DFT results

Calculations on tetragonal BaAuIn₃ in I4mm with DFT-PBEsol yield a ΔHf of -0.52 eV per atom.